DFT results

The band of the bend of OH bonded to Hf and Si (2 modes per cell) at the reacting site after the step O-H* + HfCl4 → O-HfCl3* + HCl on OH-terminated Si(111) (one OH per surface Si atom) (cell covering 1.2 square nanometres) was studied in DFT (PBEsol) (remark: not checked against measurements; an idealized termination; the product may have lower forms), where its IR intensity per cell with the field normal to the surface equals 170 km/mol.

Within DFT (PBEsol), the band of the Hf-N stretch of N bonded to two C and Hf (mixed with the rock of CH3 bonded to C; the higher in wavenumber of 2 such; one mode per cell) at the reacting site before the step O-H* + (O)2Hf(NEtMe)2* → (O)3Hf(NEtMe)* + HNEtMe (earlier: Hf(NEtMe)4 binds at O-H and loses NEtMe as HNEtMe, then the grafted group loses NEtMe as HNEtMe to another O-H) on a-SiO2 surface at a coverage of 4.1 OH/nm² (cell covering 1.5 square nanometres) (remark: not checked against measurements; one small patch, and a learned potential made the glass) is found to have an IR intensity per cell with the field normal to the surface of 0.3 km/mol.